DFT-PBEsol run on AlPSZn [R3m] finished: K0 = 81 GPa
DFT-r2SCAN run on Al₂Si₄Ta₃ [C2], in the Mo₃Al₂Si₄ lattice finished: mean nearest-neighbour (NN) spacing = 2.548 Å, average Ta-site bond length (10 nearest neighbors) = 2.660 Å